DFT results

DFT-r2SCAN gives Al substituting for Ga in rhombohedral LaGaO3 (R-3c) (1 in 8) a lattice constant a of 5.510 Å, a lattice constant c of 13.32 Å, a mean distance from the doped site to its 6 nearest neighbours of 1.917 Å and a change in volume per atom of -0.945 %. DFT-r2SCAN gives In2Ga2P3As (Amm2) a lattice constant a of 4.047 Å, a lattice constant b of 8.064 Å and a lattice constant c of 11.54 Å.